Computed values

GeSb2Te4(0001)/CsO(010) interface
functional: r2SCAN+rVV10 with HSE06 band edges
valence offset (film less substrate): 0.356 eV
conduction offset (film less substrate): -2.64 eV